When RaAgTeF [P4/nmm, tetragonal] is calculated with r2SCAN+rVV10, the electron effective mass m_n* (density of states) is 0.24 mₑ, the electron effective density of states (Nc) at 300 K is 2.9e+18 cm^-3, the splitting between the lowest and second-lowest conduction bands is 0.30 eV, the hole eff. mass is 0.66 mₑ, the DOS effective mass m*_DOS (holes) is 2.3 mₑ and the N_V (300 K) is 9e+19 cm^-3. When C13H10F3NO2 [P-1, triclinic] is calculated with r2SCAN+rVV10 shifted to the HSE06 gap, the index of refraction at 44° to the a-axis for a wavelength of 589 nm is 1.55, the refractive index at 589 nm in a direction 50° from the b axis is 1.87 and the refractive index at 589 nm in a direction 44° from the b axis is 2.97. When Fr2SbF8 [C2/m] is calculated with DFT-r2SCAN, the number of electrons in occupied 5s states per Sb atom is 0.6, the occupied Sb 5s band centre relative to the VBM is -8.18 eV, the number of electrons in occupied 5p states per Sb atom is 0.8, the occupied Sb 5p band centre relative to the VBM is -4.98 eV, the number of electrons in occupied 2p states per F atom is 5.6 and the occupied F 2p band centre relative to the VBM is -2.51 eV. We ran r2SCAN+rVV10 on C13H9BrOS [P21] and found that its m_e* along b is 2.4 mₑ, its electron m* at 23° relative to [101] is 2.8 mₑ and its electron m* at 33° relative to [10−1] is 4.7 mₑ. We ran r2SCAN+rVV10 on CdZnTeSe [P3m1] and found that its single-crystal elastic constant C11 is 70.2 GPa, its single-crystal elastic constant C12 is 37.9 GPa, its single-crystal elastic constant C13 is 34.1 GPa, its single-crystal elastic constant C33 is 100 GPa, its single-crystal elastic constant C44 is 15.1 GPa and its single-crystal elastic constant C14 is -0.8 GPa. When Yb-123 (Ba2YbCu3O7) is calculated with DFT-r2SCAN, the cell volume per atom is 13.1 Å3/atom. We ran DFT-r2SCAN on ScAg8Zn2 intermetallic [C2/m, monoclinic] and found that its incompressibility is 103 GPa. When Ca2AlO4 [I4/mmm] is calculated with DFT-r2SCAN, the closest Al–O contact distance is 1.85 angstrom and the closest Ca–O contact distance is 2.28 angstrom.